Computed values

DFT-r2SCAN run on Be4SiC3 in I-4m2, (103) surface (remark: may be polar) finished: surface energy = 2.00 J/m2
DFT-r2SCAN run on V4MnFe3 in P4/mmm, (101) surface finished: surface energy = 2.71 J/m2
DFT-r2SCAN run on Ni3AlH in Pm-3m, (111) surface, no spin finished: surface energy = 1.97 J/m2
r2SCAN+rVV10 run on Mg2Se4Si(110) slab in I-4, #82 (remark: perhaps lowered by a distortion) finished: surface energy = 0.59 J/m2
DFT-PBEsol run on Bi3In3Na2(0001) slab in P3m1, #156 finished: surface energy = 0.27 J/m2
r2SCAN+rVV10 run on C30H10O2N10S12(011) slab in P-1, #2 finished: surface energy = 0.19 J/m2
DFT-r2SCAN run on ordered In0.2Al0.8N(101) slab in P21, #4 finished: surface energy = 2.19 J/m2
DFT-r2SCAN run on BeCN2(101) slab in Pc, #7 finished: surface energy = 1.00 J/m2
DFT-r2SCAN run on AcFeNiGe2 in I-4m2, (103) surface finished: surface energy = 1.01 J/m2
DFT-r2SCAN run on C2FeY(111) slab in Amm2, #38 finished: surface energy = 1.60 J/m2
DFT-r2SCAN run on CrMg2O4(110) slab in Fd-3m, #227 finished: surface energy = 1.67 J/m2
r2SCAN+rVV10 run on CsCu4F12Rb(001) slab in I-4m2, #119 finished: surface energy = 0.66 J/m2
DFT-r2SCAN run on MnCr2VTe6 in P-31c, (11-20) surface finished: surface energy = 0.56 J/m2
DFT-r2SCAN run on AlCuNd2O6(111) slab in P21/c, #14 finished: surface energy = 1.39 J/m2
DFT-r2SCAN run on Ti4Cr2Ge5 in Ibam, (210) surface finished: surface energy = 1.75 J/m2
DFT-r2SCAN run on N2WZr(110) slab in C2/m, #12 finished: surface energy = 2.03 J/m2
DFT-r2SCAN run on beta-O3Te(01-15) slab finished: surface energy = 1.56 J/m2
DFT-r2SCAN run on CoGeRh(001) slab in Cmcm, #63 finished: surface energy = 1.51 J/m2
DFT-r2SCAN run on SrV4N4 in I4/m, (130) surface finished: surface energy = 1.50 J/m2
DFT-r2SCAN run on Mo6Co5Si7 in C2/m, (11-1) surface, no spin finished: surface energy = 2.47 J/m2
r2SCAN+rVV10 run on Re3Se4F in C2/m, (110) surface finished: surface energy = 0.34 J/m2
DFT-r2SCAN run on B6GaTi4(0001) slab in P-6m2, #187 finished: surface energy = 2.26 J/m2
DFT-r2SCAN run on AgF4Li(110) slab in C2/m, #12 finished: surface energy = 0.33 J/m2
r2SCAN+rVV10 run on In2Se3Tl2(11-2) slab in P21/c, #14 finished: surface energy = 0.50 J/m2
r2SCAN+D4 run on S(3-1-21) slab in R-3, #148 finished: surface energy = 0.16 J/m2
r2SCAN+rVV10 run on AgBaNdTe3(001) slab in Cmcm, #63 finished: surface energy = 0.59 J/m2
r2SCAN+U run on GeMnO4(031) slab in Pmn21, #31 (remark: may be polar) finished: surface energy = 1.31 J/m2
r2SCAN+rVV10 run on BiKO6Tc2(210) slab in Pmn21, #31 (remark: perhaps lowered by a distortion) finished: surface energy = 1.28 J/m2
r2SCAN+rVV10 run on AsTeCl in Pnma, (102) surface finished: surface energy = 0.30 J/m2
r2SCAN+rVV10 run on CdS4Y2(114) slab in I-4m2, #119 finished: surface energy = 0.78 J/m2
DFT-r2SCAN run on Cu2Ge3O8(100) slab in C2/m, #12 finished: surface energy = 0.65 J/m2
r2SCAN+rVV10 run on HgI2(10-13) slab in P-3m1, #164 (remark: perhaps lowered by a distortion) finished: surface energy = 0.18 J/m2